First-principles data

According to r2SCAN+rVV10, the band of the O-H stretch of hydrogen-bonded OH bonded to Si (one mode per cell) at the reacting site after the step O-HfCl2(OH)* + H2O → O-HfCl(OH)2* + HCl (earlier: HfCl4 binds at O-H and loses Cl as HCl, then H2O replaces the grafted group's Cl with OH, releasing HCl) on OH-terminated α-cristobalite SiO2(101) with 4.9 single Si-OH groups per nm² (simulation cell of 1.6 nm²) (remark: such values missed their lab check in r2SCAN+rVV10; the product may have lower forms) has a harmonic vibrational frequency of 3359 cm^-1 and a harmonic freq. (deuterated, H → D) of 2454 cm^-1.